First-principles data

At the DFT-PBEsol level, the (110) surface plane of Hf$_{8}$Al [I4/mmm] (thickness t = 13.2 Å) shows a vacuum work function of 4.21 eV.